First-principles data

| Compound | Case | Functional | Remark | Segregation energy from a substitutional site in bulk NiSi (negative if bound) (most stable site) [eV] |
|---|---|---|---|---|
| Cl on the Ni site at the (101) twin boundary in MnP-type NiSi | areal solute density 1/1.01 nm⁻² | RPBE | not checked against measurements; the solute relaxes over 1 Å off that site | -2.42 |